DFT results

Nb5In2 (C2/m) / vdW-DF3-opt2 / average DOS within approximately ±0.2 eV of the Fermi level 0.925 states/eV per atom
Ca4ZrPd5 (P4/mmm) / r2SCAN (remark: doubtful) / average DOS within approximately ±0.2 eV of the Fermi level 0.385 states/eV per atom
Y3NiIn5 (P-62m) / HSE06 / average DOS within approximately ±0.2 eV of the Fermi level 0.252 states/eV per atom
HfNb2Se6 (C2/m), isolated sheet, 2 monolayers / rev-vdW-DF2 / average DOS within approximately ±0.2 eV of the Fermi level 0.590 states/eV per atom
HfV2Ga4 (I4/mmm) / HSEsol / average DOS within approximately ±0.2 eV of the Fermi level 0.258 states/eV per atom
Ba2N2At (C2/c) / r2SCAN / average DOS within approximately ±0.2 eV of the Fermi level 0.450 states/eV per atom
Ta2RuN3 (P-62m), (10-10) surface, 17.7 Å film / PBEsol / average DOS within approximately ±0.2 eV of the Fermi level 0.580 states/eV per atom
stage-2 lithiated graphite (LiC12), isolated sheet, number of layers: 1 / r²SCAN+D4 / average DOS within approximately ±0.2 eV of the Fermi level 0.160 states/eV per atom
TaPt8 (I4/mmm) / r²SCAN+SOC / average DOS within approximately ±0.2 eV of the Fermi level 0.823 states/eV per atom
TiW2NbO8 (010) (Imm2), 10.3 Å slab / r2SCAN / average DOS within approximately ±0.2 eV of the Fermi level 0.404 states/eV per atom
Sc6NiZn5 (010) (Cmmm), 13.9 Å slab / r2SCAN / average DOS within approximately ±0.2 eV of the Fermi level 0.651 states/eV per atom
NbPt (100) (Pmma), 11.5 Å slab / HSE06 / average DOS within approximately ±0.2 eV of the Fermi level 0.727 states/eV per atom
La4Ag3Sn (I4/mmm), (100) surface, 5.4 Å film / r2SCAN / average DOS within approximately ±0.2 eV of the Fermi level 1.285 states/eV per atom
CaAuInGa (C2/m), (110) surface, 8.2 Å film / PBEsol (remark: doubtful) / average DOS within approximately ±0.2 eV of the Fermi level 0.458 states/eV per atom
Ti2MoAl3, (100)-cut slab, approximately 8 Å thick, indexed in the ordered unit cell, with Si on the outermost Al sites / r2SCAN / average DOS within approximately ±0.2 eV of the Fermi level 0.591 states/eV per atom
Au5CuBi4 (110) (I4), 18.2 Å slab / HISS / average DOS within approximately ±0.2 eV of the Fermi level 0.375 states/eV per atom
iron (Fe) (R-3m) / AM05 / average DOS within approximately ±0.2 eV of the Fermi level 1.251 states/eV per atom / mean Fermi velocity ⟨v_F⟩ 3.142 10⁵ m/s
TaPd3 (P21/m), (001) surface, 9.0 Å film / PBEsol / average DOS within approximately ±0.2 eV of the Fermi level 0.719 states/eV per atom
Y2Pt4InAl (10-10) (P-3m1), 3.8 Å slab / PBEsol (remark: doubtful) / average DOS within approximately ±0.2 eV of the Fermi level 0.612 states/eV per atom
SrCuGe (P63/mmc), (11-20) surface, 8.3 Å film / PBEsol / average DOS within approximately ±0.2 eV of the Fermi level 0.957 states/eV per atom
HfCo2Ga5 (100) (I4/mmm), 7.8 Å slab / PBEsol / average DOS within approximately ±0.2 eV of the Fermi level 0.680 states/eV per atom / max. atomic spin moment m_s 0.000 μB
PtGeSb (001) (P2_1/c), 11.7 Å slab / PBEsol / average DOS within approximately ±0.2 eV of the Fermi level 0.309 states/eV per atom
Au2InSn (R3m) / PBEsol / average DOS within approximately ±0.2 eV of the Fermi level 0.377 states/eV per atom / mean Fermi velocity ⟨v_F⟩ 10.29 10⁵ m/s / G_Hill 8.54 GPa / Hill-averaged Young's modulus 24.66 GPa / single-crystal elastic constant C11 79.33 GPa / single-crystal elastic constant C12 72.99 GPa
TiMoAl4 (110) (Imma), 8.2 Å slab / HSE06 / average DOS within approximately ±0.2 eV of the Fermi level 0.326 states/eV per atom / spin polarisation in the vicinity of the Fermi level -9.02 % / max. atomic spin moment m_s 1.264 μB
ZrRhGe (010) (Pnma), 6.0 Å slab / LDA (remark: doubtful: the cells may differ in a second way, such as a distortion that only some of them made, so their differences needn't come from the stated change) / average DOS within approximately ±0.2 eV of the Fermi level 0.669 states/eV per atom
CoV (110) (Pm-3m), 6.1 Å slab / N12 / average DOS within approximately ±0.2 eV of the Fermi level 1.561 states/eV per atom / spin polarisation in the vicinity of the Fermi level 21.33 % / max. atomic spin moment m_s 1.083 μB
AuAg2In (100) (I4/mmm), 6.1 Å slab / r2SCAN / average DOS within approximately ±0.2 eV of the Fermi level 0.316 states/eV per atom
SrCa2Cu9 (100) (C2/m), 12.6 Å slab / optB88-vdW (remark: doubtful: the k-mesh, or the interpolation on it, may be too coarse) / average DOS within approximately ±0.2 eV of the Fermi level 0.382 states/eV per atom
Ba2In6Sn (P-3m1) / r²SCAN+SOC / average DOS within approximately ±0.2 eV of the Fermi level 0.468 states/eV per atom
Ti2MoGe2 (P4/mbm) / LDA / average DOS within approximately ±0.2 eV of the Fermi level 0.409 states/eV per atom
Ca5PdAg4 (P4/mmm) / HISS / average DOS within approximately ±0.2 eV of the Fermi level 0.496 states/eV per atom
Ca3Mg2Al (P4/mmm), (110) surface, 8.1 Å film / LDA / average DOS within approximately ±0.2 eV of the Fermi level 0.934 states/eV per atom